Calculated properties

Compound, Case, Functional, Remark, Gibbs energy of activation at 25 °C taken as the largest increase from the reactants or any preceding minimum [kJ mol⁻¹], log10 of the Eyring rate constant per bond (s⁻¹) at 25 °C and 1 M etchant, "log_10 of the second-order transition-state theory rate constant per bond in M⁻¹ s⁻¹ (25 °C, dilute limit)"
cleavage of the Si–Ge bond by aqueous F⁻ in the Si(GeH3)F2-GeH3 cluster model of SiGe, "3 added explicit waters, c(etchant) = 1 mol/L, along the associative path", ωB97M-V/SMD//B3LYP-D4, this method missed its lab check; ωB97M-V's barriers for Ge and SiGe are far above those from measured etch rates, 40.0, 5.8, 7.1